Computed values

crystal & system & theory & remark & nearest-neighbor distance of Mo [angstrom] \\
\hline
Mo interstitial in a-Y2Si2O7 & total cell charge +1, mean over cells of the lowest-energy site & DFT-r2SCAN & this method missed its lab check; a learned potential made the glass & 2.02 \\
Mo interstitial in a-Ge2As3Se5 & total cell charge +1, mean over cells of the lowest-energy site & DFT-r2SCAN & this method missed its lab check; a learned potential made the glass; the guest binds to a flaw of the glass in some cells & 2.53 \\